Simulation summary

Task: estimate the PET-OMat-S (machine-learned potential) result for Si_Te in Cu2ZnGeTe4 (I-4) (1/16 substitution).
Answer: substitution energy 1.6 eV

Task: estimate the LDA result for potassium on the titanium site in anatase (TiO2) (1 in 10) (remark: doubtful: it includes the strain energy of another functional's geometry).
Answer: substitution energy 12.0 eV

Task: estimate the GGA-PBEsol result for Fe_Al in NiAs-type AlAs (P6_3/mmc) (1/18 substitution).
Answer: substitution energy 1.0 eV

Task: estimate the r²SCAN result for Zn_Ga in NbRhCoGa (F-43m) (1/8 substitution).
Answer: substitution energy 0.5 eV

Task: estimate the r²SCAN+SOC result for Al substituting for In in La3RhIn3Si2 (P31m) (1 in 9) (remark: doubtful: it includes the strain energy of another functional's geometry).
Answer: substitution energy 0.0 eV

Q: What does GGA-PBEsol give for Br_P in chalcopyrite ZnSnP2 (I-42d) (1/16 substitution)?
A: The substitution energy is 0.9 eV.

Q: What does GGA-PBEsol give for Sn_Zn in Ti4AuZnC2 (P-6m2) (1/4 substitution)?
A: The substitution energy is -1.4 eV.

Q: What does r²SCAN+D3(BJ)-ATM give for Li_Zr in ZrGeO4 (I4_1/a) (1/8 substitution)?
A: The substitution energy is 13.0 eV.

Task: estimate the GGA-PBEsol result for Cd_Zn in chalcopyrite ZnSnAs2 (I-42d) (1/8 substitution).
Answer: substitution energy 0.3 eV

Q: What does r²SCAN+D4 give for O substituting for F in CsSrF3 (Pm-3m) (1 in 21) (remark: doubtful: it includes the strain energy of another functional's geometry)?
A: The substitution energy is 4.1 eV.

Q: What does r²SCAN+D3(BJ)-ATM give for In_Ga (next to 1 As and 3 P) in Ga3P2As (P6_3mc) (1/24 substitution)?
A: The substitution energy is 0.4 eV.

Q: What does LDA give for Ge_Al in cubic AlF3 (1/16 substitution) (remark: doubtful: it includes the strain energy of another functional's geometry)?
A: The substitution energy is 7.5 eV.

Task: estimate the optB88-vdW result for Pb_In in Mg7In (Fm-3m) (1/8 substitution) (remark: doubtful: it includes the strain energy of another functional's geometry).
Answer: substitution energy 0.1 eV

Task: estimate the SevenNet-0 (machine-learned potential) result for Ba_Sr in SrY2Al9 (R-3m) (1/4 substitution).
Answer: substitution energy 0.0 eV

Task: estimate the PET-OMat-S (machine-learned potential) result for Re substituting for Ru in Na4RuH6 (R-3c) (1 in 4).
Answer: substitution energy 1.8 eV

Task: estimate the HSE result for Au_Zn in Zn2Sn2As3Sb (C2) (1/8 substitution) (remark: doubtful: it includes the strain energy of another functional's geometry).
Answer: substitution energy 1.2 eV

Task: estimate the GGA-PBEsol result for Ru_Co in TaMnCoGa (F-43m) (1/8 substitution).
Answer: substitution energy 0.0 eV

Task: estimate the GGA-PBEsol result for In substituting for Ga (4-fold site) in Ca2Ir4Ga3Al (P-4m2) (1 in 12).
Answer: substitution energy 0.9 eV

Q: What does HSE give for Cu_Ir (site 5 of 5) in Nb5Ir7 (Pmm2) (1/14 substitution)?
A: The substitution energy is 1.2 eV.

Task: estimate the HSE result for Si_As in SrCaCu2As2 (P-3m1) (1/8 substitution) (remark: doubtful: it includes the strain energy of another functional's geometry).
Answer: substitution energy 1.8 eV

Task: estimate the r²SCAN result for Sn_Pt in PtCu3 (Pm-3m) (1/8 substitution).
Answer: substitution energy 0.4 eV

Q: What does LDA give for Mg_Zn in NiZnAs (F-43m) (1/8 substitution) (remark: doubtful: it includes the strain energy of another functional's geometry)?
A: The substitution energy is -0.6 eV.

Q: What does WC give for Cd_Ga (4-fold site) in Ga2Al4N3P3 (Cm) (1/4 substitution) (remark: doubtful: it includes the strain energy of another functional's geometry)?
A: The substitution energy is 1.5 eV.

Task: estimate the HSE result for Si_C (site 1 of 2) in TaNb2C3 (C2/m) (1/18 substitution).
Answer: substitution energy 3.5 eV